With PET-OMat-S (machine-learned potential), we obtain for rhombohedral Hf2Co3Al (space group R-3m) a bulk modulus of 166 GPa.

Calculations on AgCu3 (space group Cmmm) with LDA yield an atomic volume of 12.4 A^3/atom.

With MS1, we obtain for orthorhombic TiTaCo2Si2 (space group Amm2) a density of states N(E) averaged over approximately EF ± 0.2 eV of 0.650 states/eV per atom.

With PBEsol+D3(BJ), we obtain for rhombohedral tellurium trioxide (TeO3) (space group R-3c) a computed minimum direct band gap of 1.464 eV.

Calculations on trigonal TiAs2O6ClF (space group P3) with HSE06+D3 yield a computed electronic band gap of 4.99 eV.

With r2SCAN+rVV10+SOC, we obtain for tetragonal LaAuZn2Ga (space group I4mm) an atomic volume of 19.8 A^3/atom.

With MACE-MPA-0 (machine-learned potential), we obtain for tetragonal LiZrBi (space group P4/nmm) an atomic volume of 24.5 A^3/atom.

With PET-OMat-S (machine-learned potential), we obtain for orthorhombic LaYMgAl (space group Imm2) an atomic volume of 26.9 A^3/atom.

Calculations on Sr2Cr3As2O2 (space group I-4m2) (-1% biaxial strain in the (001) plane) with r2SCAN yield an atomic volume of 16.8 A^3/atom.

Calculations on orthorhombic titanium(IV) phosphide (Ti3P4) (space group Pnma) with optB88-vdW yield a density of states N(E) averaged over approximately EF ± 0.4 eV of 0.476 states/eV per atom.

With optB88-vdW, we obtain for rhombohedral ZrInSeS (space group R3m) (remark: without LO-TO splitting) a highest phonon wavenumber at q = 0 (without LO–TO splitting) of 304 cm-1.

With HSE06, we obtain for trigonal MgLaCo2P2 (space group P-3m1) a frequency of the lowest Γ-point optical mode (negative values denote imaginary frequencies) of 104.4 cm-1.

With r2SCAN, we obtain for tetragonal Hf2RhAu (space group P4/mmm) a density of states N(E) averaged over approximately EF ± 0.2 eV of 0.787 states/eV per atom and a mean Fermi speed of 4.816 10⁵ m/s.

Calculations on corundum-type indium sulfide (shear strain of +4.5% between the [0001] and [1-100] directions) with HSE06 yield an avg. NN distance rNN of 2.549 angstrom, a shortest bond length from S to its first coordination sphere of 2.541 angstrom and a maximum first-shell bond length around sulfur of 2.764 angstrom.

Calculations on monoclinic InAl2N3 (space group Cc) with PBEsol yield a computed electronic band gap of 2.00 eV.

Calculations on hexagonal Zr3Ti3Zn2Si (space group P-62m) with PET-OMAD-S (machine-learned potential) yield a frequency of the lowest Γ-point optical mode (negative values denote imaginary frequencies) of 98.46 cm-1.